DFT results

compound, space group, case, method, remark, result
WO3, Pm-3m, +1% biaxial strain in the (110) plane, GGA-PBEsol, -, E(ε) − E(0) 3.537 meV per atom; mean in-plane normal stress in the tension-positive convention 4.333 GPa
gray selenium (Se), -, "-3.6% equibiaxial strain in (0001), other strain components zero", MACE-MPA-0+D3(BJ) (machine-learned potential), doubtful: it relaxed to a cell whose proportions differ from the given one's by over 8%, E(ε) − E(0) 9.185 meV per atom; mean in-plane normal stress in the tension-positive convention -1.498 GPa
MoO12W3, "P4mm, no. 99", biaxially strained by -1.5% in the (001) plane, PET-MAD-S 1.6 (machine-learned potential), -, E(ε) − E(0) 7.365 meV per atom; mean in-plane normal stress in the tension-positive convention -5.608 GPa
AgNbO3, "Cmcm, no. 63", +1% [001] uniaxial strain, PET-OMAD-S (machine-learned potential), -, E(ε) − E(0) 1.019 meV per atom; tension-positive uniaxial stress 2.744 GPa
Co4Fe5Ni3Pt2, "P4mm, no. 99", +1.5% [001] uniaxial strain, EAM (force field), -, E(ε) − E(0) 0.631 meV per atom; tension-positive uniaxial stress 1.185 GPa
S3SeZn4, "P3m1, no. 156", +2% [11-20] uniaxial strain, PET-OMat-S (machine-learned potential), -, E(ε) − E(0) 2.165 meV per atom; tension-positive uniaxial stress 1.627 GPa
CoFeNi2, "P4mm, no. 99", "+2% [001] uniaxial strain, lateral dimensions fixed", MACE-MPA-0 (machine-learned potential), -, E(ε) − E(0) 3.891 meV per atom; tension-positive uniaxial stress 5.462 GPa
YSc3AlN5, Cm, -0.5% biaxial strain in the (010) plane, PET-OMat-S+D3(BJ) (machine-learned potential), -, E(ε) − E(0) 0.720 meV per atom; mean in-plane normal stress in the tension-positive convention -2.065 GPa
BiGeSb3Te7, "P3m1, no. 156", biaxially strained by -1.5% in the (0001) plane, r²SCAN+rVV10, -, E(ε) − E(0) 3.696 meV per atom; mean in-plane normal stress in the tension-positive convention -1.220 GPa
AsNb2P, "Imm2, no. 44", under +5.4% shear between [100] and [010], GGA-PBE, -, E(ε) − E(0) 26.68 meV per atom; tangential stress 9.354 GPa
Cu7Ni, "C2/m, no. 12", biaxially strained by -1.2% in the (001) plane, GFN1-xTB (tight binding), -, E(ε) − E(0) 0.804 meV per atom; mean in-plane normal stress in the tension-positive convention -1.283 GPa
quartz (O2Si), "P3_121, no. 152", +1% [0001] uniaxial strain, non-SCC DFTB (tight binding), -, E(ε) − E(0) 0.274 meV per atom; tension-positive uniaxial stress 0.695 GPa